Computed values

- CrTa2O6 in P21/c: r2SCAN+U theoretical bandgap 0.4 eV
- ScNi4Sn in F-43m, (110) surface, ending in half a plane of Ni over ScNi2Sn: DFT-r2SCAN outward shift δz of outer Ni atoms with respect to mid-slab -0.27 Å
- C2H8Cl2CuN4(001) slab in C2/c, No. 15, outermost layer H (out of H3N), subsurface half a plane of H, half a plane of C2H4, half a plane of H, CN, Cl, H2N (out of H3N) and HN: r2SCAN+rVV10 outward shift δz of outer H atoms with respect to mid-slab -0.08 Å
- stannite SnCdAg2S4(001) slab, outermost layer half a plane of Ag, subsurface 2 S, from the bulk band edges: r2SCAN+rVV10 ionization potential 5.4 eV
- SrLa2S2F4 in I4/mmm, Cl on S's site, in the growth that favours it most: r2SCAN with HSE06 band edges (remark: further charges may be stable) defect formation energy at the valence band maximum (q = +1) -2.37 eV, defect formation energy at the valence band maximum (q = 0) 0.33 eV
- V2Mn2CsO7Cl(010) slab in Pma2, No. 28, outermost layer half a plane of Mn2Cl2, subsurface Cs: r2SCAN+U outward shift δz of outer Mn atoms with respect to mid-slab -0.54 Å, outward shift δz of outer Cl atoms with respect to mid-slab 1.08 Å
- Pb2NaIO6(10-1) slab in P21/c, No. 14, outermost layer O, subsurface O and O, from the bulk band edges: DFT-HSE06 ionization potential 6.5 eV
- SrVO6P(001) slab in P21/c, No. 14, outermost layer O, subsurface Sr, from the bulk band edges: DFT-r2SCAN ionization potential 7.6 eV
- L12 TiPt3 in Pm-3m, dilute Pd solute: DFT-r2SCAN (remark: it replaces Ti; with a chemical potential of -3.2 eV for the replaced atom) solution energy E_sol (elemental solute reference) -0.74 eV
- Ni3O8(11-20) slab in R-3, No. 148, outermost layer O, subsurface Ni2O2 and, on the other side, outermost layer O, subsurface NiO2: DFT-r2SCAN average surface energy 1.30 J m-2, mean surface stress (f_xx + f_yy)/2 (tension positive) 0.6 N/m
- Ga7Pd3(100) slab in Im-3m, No. 229, outermost layer half a plane of Ga, subsurface PdGa4: DFT-r2SCAN E_surf 1.1 J m-2
- BiAsS3 in Pnma, (100) surface, ending in S over As (out of AsS), S, S (out of AsS) and 2 Bi: r2SCAN+rVV10 E_surf 0.4 J m-2
- La4Zr3O12 in P1, interstitial O, in the growth that favours it most: r2SCAN with HSE06 band edges (remark: further charges may be stable) energy of defect formation with the Fermi level at the gap centre -0.93 eV
- Sn2TeSe6 in C2/m, No. 12, H interstitial (H_i), growth conditions most conducive to defect formation: r2SCAN+rVV10 with HSE06 band edges defect formation energy at the valence band maximum (q = +1) 0.86 eV, defect formation energy at the valence band maximum (q = 0) 1.44 eV, defect formation energy at the valence band maximum (q = -1) 2.44 eV
- CoYbC2 in Amm2, No. 38: DFT-r2SCAN volume per atom 12 Å^3/atom
- ZnBaAsF(101) slab in P4/nmm, No. 129, outermost layer Ba, subsurface ZnF, from the bulk band edges: DFT-HSE06 ionization potential 2.6 eV